Computed values

Calculations on a surface Cu atom (bonded to 9 Cu, and to F of the adsorbate; 0.1 Å above the adsorbate-free surface's top heavy atom; one of 2 alike) beside intact adsorbed HfF4 on clean (111) surface of copper (coverage = 1.14/nm2) with RPBE ΔSCF on r²SCAN+rVV10 geometries (remark: its lab check passed, but had no case like this) yield a Cu 2p3/2 core-level binding energy (CLBE, Fermi-level reference, aligned to one measured peak) of 932.38 eV and a Cu 2p3/2 core-level shift with respect to the substrate line of -0.43 eV.